Computed values

r2SCAN meta-GGA run on Fe-Ir-Zn-Sn compound FeIr₄Zn₂Sn (space group P4/mmm) finished: minimum iron–iridium bond distance d_min = 2.62 Å, minimum iridium–zinc bond distance d_min = 2.62 Å, minimum iridium–tin bond distance d_min = 2.68 Å
r2SCAN meta-GGA run on CeMnON (space group Pmc2₁) finished: minimum manganese–nitrogen bond distance d_min = 1.99 Å, minimum manganese–oxygen bond distance d_min = 2.02 Å, minimum cerium–oxygen bond distance d_min = 2.30 Å
r2SCAN meta-GGA run on ScSi₃ (scandium silicide) (space group Cmcm) finished: shortest Si–Si distance = 2.35 Å, minimum scandium–silicon bond distance d_min = 2.76 Å
r2SCAN meta-GGA run on Sr-Zn-Al compound SrZn₃Al₂ (space group P6/mmm) finished: minimum zinc–aluminum bond distance d_min = 2.63 Å, minimum strontium–aluminum bond distance d_min = 3.26 Å
r2SCAN meta-GGA run on ZrO(SO₄) (space group C2/c) finished: minimum sulfur–oxygen bond distance d_min = 1.45 Å, minimum zirconium–oxygen bond distance d_min = 1.92 Å
r2SCAN meta-GGA run on Ce₂N₂Se (space group P6₃/mmc) finished: minimum cerium–nitrogen bond distance d_min = 2.30 Å, minimum cerium–selenium bond distance d_min = 3.09 Å
r2SCAN meta-GGA run on ZnMn3Cr8S16 (space group R3m) finished: minimum zinc–sulfur bond distance d_min = 2.35 Å, minimum manganese–sulfur bond distance d_min = 2.37 Å, minimum chromium–sulfur bond distance d_min = 2.40 Å
r²SCAN+rVV10 run on Cs₂KGaCl₆ (cesium potassium gallium chloride) (space group Fm-3m) finished: minimum gallium–chlorine bond distance d_min = 2.37 Å, minimum potassium–chlorine bond distance d_min = 2.93 Å, minimum cesium–chlorine bond distance d_min = 3.76 Å
r2SCAN meta-GGA run on Na2DyBiS4 (space group P2/m) finished: minimum dysprosium–sulfur bond distance d_min = 2.76 Å, minimum bismuth–sulfur bond distance d_min = 2.82 Å, minimum sodium–sulfur bond distance d_min = 2.89 Å
r²SCAN+rVV10 run on CsBiSeS (space group R3m) finished: minimum bismuth–sulfur bond distance d_min = 2.87 Å, minimum bismuth–selenium bond distance d_min = 2.95 Å, minimum cesium–sulfur bond distance d_min = 3.48 Å
r²SCAN+rVV10 run on Na2Ga2Te3S (space group C2) finished: minimum gallium–sulfur bond distance d_min = 2.29 Å, minimum gallium–tellurium bond distance d_min = 2.61 Å, minimum sodium–sulfur bond distance d_min = 2.76 Å
r²SCAN+U run on KCr₂TiO₈ (potassium chromium titanium oxide) (space group C2/m) finished: minimum chromium–oxygen bond distance d_min = 1.60 Å, minimum titanium–oxygen bond distance d_min = 1.94 Å, minimum potassium–oxygen bond distance d_min = 2.80 Å